Calculated properties

We ran r2SCAN on a pair made of C replacing S and Cl replacing S in 2H-moly disulfide (2H polytype, at the measured lattice, charge +1) (remark: such values missed their lab check, which had only other elements) and found that its initial-state Mo 3d BE shift vs. the perfect crystal (avg. of 3 atoms, 1.8 Å from defect center) is 0.38 eV, its initial-state S 2p BE shift vs. the perfect crystal (avg. of 5 atoms, 3.4 Å from defect center) is 0.30 eV and its initial-state S 2p BE shift vs. the perfect crystal (avg. of 6 atoms, 3.7 Å from defect center) is 0.34 eV.